Computed values

RbLiSi2O5 [P21] was studied in r2SCAN, where its Rb-site V_zz equals 4.68 ×10²¹ V/m², its rubidium electric field gradient (EFG) asymmetry parameter equals 0.89, its absolute value of the nuclear quadrupole coupling constant of rubidium equals 15.1 MHz, its highest NQR transition frequency for Rb equals 8.50 MHz, its Li-site V_zz equals 0.21 ×10²¹ V/m² and its lithium electric field gradient (EFG) asymmetry parameter equals 0.55.

Within r2SCAN, Hf3MnRu4 [P4/mmm] is found to have a Mn-site V_zz of -0.39 ×10²¹ V/m², a manganese electric field gradient (EFG) asymmetry parameter of 0.70, an absolute value of the nuclear quadrupole coupling constant of manganese of 3.13 MHz and a highest NQR transition frequency for Mn of 0.870 MHz.

ordered KI0.75Cl0.25 [Cmmm] was studied in r2SCAN+rVV10, where its Cl-site V_zz equals 0.69 ×10²¹ V/m², its chlorine electric field gradient (EFG) asymmetry parameter equals 0.81, its absolute value of the nuclear quadrupole coupling constant of chlorine equals 1.36 MHz and its highest NQR transition frequency for Cl equals 0.748 MHz.

CaBiTeO6 [P-31c] was studied in r2SCAN, where its Ca-site V_zz equals 0.33 ×10²¹ V/m², its calcium electric field gradient (EFG) asymmetry parameter equals 0.00, its absolute value of the nuclear quadrupole coupling constant of calcium equals 0.325 MHz, its highest NQR transition frequency for Ca equals 0.070 MHz, its Bi-site V_zz equals 19.7 ×10²¹ V/m² and its bismuth electric field gradient (EFG) asymmetry parameter equals 0.00.

Within r2SCAN, CaCd4 [Immm] is found to have a Ca-site V_zz of 0.87 ×10²¹ V/m², a calcium electric field gradient (EFG) asymmetry parameter of 0.94, an absolute value of the nuclear quadrupole coupling constant of calcium of 0.858 MHz and a highest NQR transition frequency for Ca of 0.166 MHz.

Sn(SO3)2 [P21/c] was studied in r2SCAN, where its Sn-site V_zz equals 2.60 ×10²¹ V/m², its tin electric field gradient (EFG) asymmetry parameter equals 0.84, its S-site V_zz equals -22.2 ×10²¹ V/m², its sulfur electric field gradient (EFG) asymmetry parameter equals 0.08, its absolute value of the nuclear quadrupole coupling constant of sulfur equals 37.3 MHz and its highest NQR transition frequency for S equals 18.7 MHz.

AgCu2SbTe4 [I-42m] was studied in r2SCAN+rVV10, where its Ag-site V_zz equals 0.24 ×10²¹ V/m², its silver electric field gradient (EFG) asymmetry parameter equals 0.00, its Cu-site V_zz equals -0.79 ×10²¹ V/m², its copper electric field gradient (EFG) asymmetry parameter equals 0.00, its absolute value of the nuclear quadrupole coupling constant of copper equals 4.19 MHz and its highest NQR transition frequency for Cu equals 2.10 MHz.

Within r2SCAN, Na2Cd(PO4)F [Pnma] is found to have a Na-site V_zz of 0.63 ×10²¹ V/m², a sodium electric field gradient (EFG) asymmetry parameter of 0.57, an absolute value of the nuclear quadrupole coupling constant of sodium of 1.57 MHz, a highest NQR transition frequency for Na of 0.828 MHz, a Cd-site V_zz of 3.21 ×10²¹ V/m² and a cadmium electric field gradient (EFG) asymmetry parameter of 0.86.

Ag2Sc2US6 [C2/m] was studied in r2SCAN, where its Ag-site V_zz equals 11.0 ×10²¹ V/m², its silver electric field gradient (EFG) asymmetry parameter equals 0.66, its Sc-site V_zz equals -0.74 ×10²¹ V/m², its scandium electric field gradient (EFG) asymmetry parameter equals 0.88, its absolute value of the nuclear quadrupole coupling constant of scandium equals 3.96 MHz and its highest NQR transition frequency for Sc equals 0.778 MHz.

Within r2SCAN, Ba2Au4AlSi3 [P-4m2] is found to have a Ba-site V_zz of 3.54 ×10²¹ V/m², a barium electric field gradient (EFG) asymmetry parameter of 0.69, an absolute value of the nuclear quadrupole coupling constant of barium of 20.2 MHz, a highest NQR transition frequency for Ba of 10.9 MHz, an Al-site V_zz of -1.79 ×10²¹ V/m² and an aluminum electric field gradient (EFG) asymmetry parameter of 0.00.

YScPdAg [P4mm] was studied in r2SCAN, where its Y-site V_zz equals -2.98 ×10²¹ V/m², its yttrium electric field gradient (EFG) asymmetry parameter equals 0.00, its Sc-site V_zz equals 1.07 ×10²¹ V/m², its scandium electric field gradient (EFG) asymmetry parameter equals 0.00, its absolute value of the nuclear quadrupole coupling constant of scandium equals 5.68 MHz and its highest NQR transition frequency for Sc equals 1.22 MHz.

Ti6WFe5 [Immm] was studied in r2SCAN, where its W-site V_zz equals -1.70 ×10²¹ V/m² and its tungsten electric field gradient (EFG) asymmetry parameter equals 0.83.

Within r2SCAN, Pd4AuS [C2/c] is found to have a S-site V_zz of 1.33 ×10²¹ V/m², a sulfur electric field gradient (EFG) asymmetry parameter of 0.91, an absolute value of the nuclear quadrupole coupling constant of sulfur of 2.23 MHz and a highest NQR transition frequency for S of 1.26 MHz.

CaFeTi(PO4)3 [R3c] was studied in r2SCAN+U, where its Ti-site V_zz equals -0.146 ×10²¹ V/m², its titanium electric field gradient (EFG) asymmetry parameter equals 0.00, its absolute value of the nuclear quadrupole coupling constant of titanium equals 0.871 MHz, its highest NQR transition frequency for Ti equals 0.187 MHz, its P-site V_zz equals 1.78 ×10²¹ V/m² and its phosphorus electric field gradient (EFG) asymmetry parameter equals 0.83.

Within r2SCAN, TiTaNb4 [C2/m] is found to have a Ti-site V_zz of -0.61 ×10²¹ V/m², a titanium electric field gradient (EFG) asymmetry parameter of 0.39, an absolute value of the nuclear quadrupole coupling constant of titanium of 3.67 MHz, a highest NQR transition frequency for Ti of 0.774 MHz, a Ta-site V_zz of 3.81 ×10²¹ V/m² and a tantalum electric field gradient (EFG) asymmetry parameter of 0.25.

Within r2SCAN, Bi12RuO20 [I23] is found to have a Bi-site V_zz of -61.0 ×10²¹ V/m², a bismuth electric field gradient (EFG) asymmetry parameter of 0.26, an absolute value of the nuclear quadrupole coupling constant of bismuth of 622 MHz, a highest NQR transition frequency for Bi of 103 MHz and a Ru-site V_zz of 0.00 ×10²¹ V/m².